Computed values

crystal  system  theory  remark  result
V_O near the a-ZrO₂/a-Al₂O₃ interface  d = 3.0 Å from interface 1 into a-Al₂O₃, local coordination 3 × Al  r²SCAN  one site in one model; a metastable level in HSE06; the glass itself may hold the carrier; the same calculation in HSE06 missed its lab check  (+1/0) charge transition level above the VBM of amorphous ZrO₂ 3.21 eV
extra H atom at an interstitial site near the amorphous ZrO₂/amorphous SiO₂ interface  depth of 4.6 Å in amorphous ZrO₂ from interface 1, 1 O neighbor(s) in charge state +1, 3 Zr neighbor(s) in charge state -1  HSE06  one site in one model; one charge is only metastable; the glass itself may hold the carrier; the H stays a proton, with its electrons on the stack's own atoms; this method missed its lab check  (+1/0) charge transition level above the VBM of amorphous ZrO₂ 5.31 eV; (+1/0) charge transition level below the CBM of amorphous ZrO₂ -0.25 eV; (+1/0) charge transition level above the VBM of amorphous SiO₂ 6.01 eV; (+1/0) charge transition level below the CBM of amorphous SiO₂ 1.46 eV